Computed values

- CdI2-type FeBr2 (P-3m1), ultrathin sheet, 5 layers thick: DFT-PBE net magnetization 1.3 μ_B/atom